r2SCAN+rVV10 predicts that a surface O atom (bonded to Ga and In, and to Al of the adsorbate; 0.3 Å below the adsorbate-free surface's top heavy atom) beside intact adsorbed AlCl3 on bare amorphous InGaZnO4 (coverage 0.86 per nm²) (remark: one small patch, and a learned potential made the glass) has an O–Ga bond length of 1.82 Å, an O–In bond length of 2.09 Å and an O–Al(ads) bond length of 1.82 Å.